DFT results

Q: What does DFT-PBE give for Ca2NH (No. 164) (uniaxial strain ε = -2% along [0001])?
A: The ⟨ε_∞⟩ is 5.556.

Task: estimate the r²SCAN+rVV10 result for ZnSnO2 (P4/nmm).
Answer: calculated lowest direct band-gap energy E_dir 1.192 eV